r2SCAN+rVV10 run on orthorhombic Cs2HgPb (Cmcm, orthorhombic) finished: magnetization M = 0.0 μ_B/atom
rev-vdW-DF2 run on triclinic SiICl (P-1, triclinic) finished: volume = 31 A^3/atom
r²SCAN run on hexagonal LaGa2 (P6/mmm, hexagonal) finished: logarithmic moment ω_log of the Eliashberg spectral function at the r2SCAN level = 8.8 meV, clean-limit London penetration depth (r2SCAN) = 67 nm, clean-limit coherence length (r2SCAN) = 169 nm, superconducting gap variation over the Fermi surface (r2SCAN) = 45 %, twice the first moment of the Eliashberg function α²F(ω) in r2SCAN = 87 meV²
r²SCAN run on Na2BaGe4 (I-42m) finished: ρ = 4.01 g/cm^3, energy above the lowest-energy combination of other phases = 101 meV/atom, cohesive energy = 3.11 eV atom⁻¹
r2SCAN+U, with Eu³⁺ and U = 5 eV run on triclinic NaEuTi2O6 (P1, triclinic), U: 5, valence: 3 finished: highest filled 4f level in r2SCAN+U = -3.4 eV, r2SCAN+U energy of the lowest unoccupied 4f state = 2.3 eV
HSE run on cubic Li3N (Pm-3m, cubic) finished: calculated energy band gap = 1.7 eV; vs measured: Li3N (P6/mmm): band gap = 2.2 eV (300 K)
r²SCAN run on tetragonal LiCuSe (P4/nmm, tetragonal) finished: E_form = -0.7 eV atom⁻¹
PBEsol+DMFT at 600 K with a fixed double counting, paramagnetic run on tetragonal YNi2O4 (I41/a, tetragonal), double counting: fixed, kelvin: 600 finished: energy gap from paramagnetic DMFT = 0.0 eV, DMFT mass enhancement = 3.7, coefficient of the T-linear electronic heat capacity per formula unit in DMFT = 48.8 mJ/(mol K²), largest long-lived local moment of the paramagnet along a single axis from dynamical mean-field theory = 0.9 μB, largest equal-time local moment ⟨m_z²⟩^(1/2) from dynamical mean-field theory (DMFT) = 1.36 μB
GGA-PBE run on NpCu2Ge2 (I4/mmm) finished: volume = 17 A^3/atom
r²SCAN run on tetragonal Ba2CuO2(CO3) (I-42m, tetragonal) finished: E_form = -2.2 eV atom⁻¹
r2SCAN+U run on tetragonal Cs4Mn3F12 (I4/mmm, tetragonal) finished: magnetization M = 0.0 μ_B/atom
r2SCAN+rVV10 run on PdRuF7 (Imma) finished: volume = 14 A^3/atom